Computed values

Formula, Space group, Functional, Result
ordered CsTe0.5Se1.5, P-3, r²SCAN+rVV10, formation energy from the elements -0.82 eV per atom
ZrP2Se6, R3, optB86b-vdW, formation energy from the elements -0.46 eV per atom
CaSmHf3N5, R3m, r²SCAN, mass per unit volume 10.26 g/cm3; signed distance to the hull of all other phases (positive above) 6 meV per atom; DOS at the Fermi level 0.20 per eV per atom
Ga2Al5IrO12, R3, HSE, net magnetic moment μ 0.00 μB/atom